Simulation summary

Task: estimate the PET-OMat-S (machine-learned potential) result for HfTiN2Se [C2/m].
Answer: vt (polycrystal) 2.992 km s⁻¹ and ΘD (elastic) 410.3 K

Q: What does r2SCAN give for Y3Sc3In2N8 [Pm]?
A: The lattice parameter along the a axis is 6.608 Å, the b lattice parameter is 3.325 Å and the length of lattice vector c is 9.974 Å.